First-principles data

When an In atom (bonded to 5 O; 2.91 Å from the defect) at an O vacancy (charge 0; the missing O was bonded to 3 In and 1 Zn; nearest metals In at 1.3 Å, In at 2.1 Å, Zn at 2.2 Å, In at 2.9 Å and Ga at 3.0 Å) in a-InGaZnO$_4$ is calculated with HSE06 on r2SCAN geometries (remark: such values missed their lab check, which had only other elements; a learned potential made the glass), the ¹¹⁵In C_Q is -330 MHz.
We ran DFT-r2SCAN on an In atom (bonded to 5 O at 2.09 to 2.28 Å) in a-In$_2$O$_3$ (defect-free, quenched sample 1) (remark: such values missed their lab check, which had only other elements; a learned potential made the glass) and found that its ¹¹⁵In C_Q is 267 MHz and its EFG tensor asymmetry is 0.60.
We ran LAK on r2SCAN geometries on an In atom (bonded to 5 O; 3.58 Å from the defect) at interstitial H (charge -1; as a hydroxyl; nearest metals In at 2.5 Å, Zn at 2.5 Å, In at 2.9 Å, Zn at 3.0 Å and In at 3.2 Å) in amorphous In-Ga-Zn oxide (In:Ga:Zn = 2:2:1) (remark: such values missed their lab check, which had only other elements; a learned potential made the glass; metals trap two of the electrons, and in HSE06 such forms are almost never as stable as charge +1; includes a lasting rearrangement of the glass) and found that its ¹¹⁵In C_Q is 204 MHz.
We ran LAK on r2SCAN geometries on an In atom (bonded to 6 O; to 5 O without the defect; 3.47 Å from the defect) at interstitial H (charge -1; as H on metal; nearest metals Zn at 1.7 Å, Zn at 1.8 Å, In at 2.2 Å, Zn at 3.3 Å and Zn at 3.3 Å) in amorphous In-Zn oxide (In:Zn = 1:1) (remark: such values missed their lab check, which had only other elements; a learned potential made the glass; usually not the lowest form at this charge; includes a lasting rearrangement of the glass) and found that its ¹¹⁵In C_Q is 213 MHz.
When an In atom (bonded to 5 O; 3.27 Å from the defect) at an O vacancy holding one H (charge +1; as H on metal; the missing O was bonded to 1 In, 1 Ga and 1 Zn; nearest metals Ga at 2.0 Å, Zn at 2.0 Å, In at 2.2 Å, In at 3.2 Å and In at 3.3 Å) in amorphous InGaZnO_x (In/Ga/Zn molar ratio 4/2/3) is calculated with LAK on r2SCAN geometries (remark: such values missed their lab check, which had only other elements; a learned potential made the glass; includes a lasting rearrangement of the glass), the ¹¹⁵In C_Q is -204 MHz.
When an In atom (bonded to 6 O; 2.58 Å from the defect) at interstitial H (charge -1; as a hydroxyl; nearest metals Zn at 2.2 Å, Zn at 2.3 Å, In at 2.5 Å, In at 2.6 Å and In at 2.6 Å) in non-crystalline In-Zn oxide of metal composition In:Zn = 1:3 is calculated with DFT-r2SCAN (remark: such values missed their lab check, which had only other elements; a learned potential made the glass; it may ionize in a larger cell; metals trap two of the electrons, and in HSE06 such forms are almost never as stable as charge +1; includes a lasting rearrangement of the glass), the ¹¹⁵In C_Q is 150 MHz and the EFG tensor asymmetry is 0.82.
We ran LAK on r2SCAN geometries on an In atom (bonded to 6 O; 3.82 Å from the defect) at interstitial H (charge -1; as a hydroxyl; nearest metals Zn at 2.5 Å, In at 2.6 Å, In at 2.7 Å, In at 3.4 Å and In at 3.6 Å) in amorphous InGaZnO_x (In/Ga/Zn molar ratio 10/1/1) (remark: such values missed their lab check, which had only other elements; a learned potential made the glass; it may ionize in a larger cell; metals trap two of the electrons, and in HSE06 such forms are almost never as stable as charge +1; includes a lasting rearrangement of the glass) and found that its ¹¹⁵In C_Q is 202 MHz.
When an In atom (bonded to 5 O; 3.00 Å from the defect) at interstitial H (charge -1; as H on metal; nearest metals Zn at 1.8 Å, In at 1.8 Å, Zn at 3.0 Å, Ga at 3.0 Å and In at 3.0 Å) in amorphous InGaZnO_x (In/Ga/Zn molar ratio 2/1/2) is calculated with DFT-r2SCAN (remark: such values missed their lab check, which had only other elements; a learned potential made the glass; usually not the lowest form at this charge; includes a lasting rearrangement of the glass), the ¹¹⁵In C_Q is 139 MHz and the EFG tensor asymmetry is 0.16.
When an In atom (bonded to 5 O at 2.11 to 2.24 Å) (the lower in coupling of 2 such) in amorphous In-Ga-Zn oxide (In:Ga:Zn = 2:1:1) (defect-free, quenched sample 2) is calculated with r2SCAN with semicore states (remark: such values missed their lab check, which had only other elements; a learned potential made the glass), the ¹¹⁵In C_Q is -188 MHz.
When an In atom (bonded to 5 O at 1.99 to 2.46 Å) in amorphous In-Ga-Zn oxide (In:Ga:Zn = 5:1:3) (defect-free, quenched sample 4) is calculated with r2SCAN with semicore states (remark: such values missed their lab check, which had only other elements; a learned potential made the glass), the ¹¹⁵In C_Q is -418 MHz.
We ran LAK on r2SCAN geometries on an In atom (bonded to 5 O; to 6 O without the defect; 2.46 Å from the defect) at an O vacancy holding one H (charge -1; as H on metal; the missing O was bonded to 2 In, 1 Ga and 1 Zn; nearest metals Zn at 1.8 Å, In at 1.8 Å, Zn at 2.5 Å, In at 2.7 Å and In at 3.5 Å) in amorphous InGaZnO_x (In/Ga/Zn molar ratio 4/1/1) (remark: such values missed their lab check, which had only other elements; a learned potential made the glass; it may ionize in a larger cell; metals trap two of the electrons, and in HSE06 such forms are almost never as stable as charge +1) and found that its ¹¹⁵In C_Q is 306 MHz.
When an In atom (bonded to 6 O; 2.79 Å from the defect) at interstitial H (charge +1; as a hydroxyl; nearest metals Zn at 2.4 Å, Zn at 2.6 Å, Zn at 2.6 Å, In at 2.7 Å and Zn at 2.8 Å) in non-crystalline In-Zn oxide of metal composition In:Zn = 1:2 is calculated with DFT-r2SCAN (remark: such values missed their lab check, which had only other elements; a learned potential made the glass), the ¹¹⁵In C_Q is -304 MHz and the EFG tensor asymmetry is 0.75.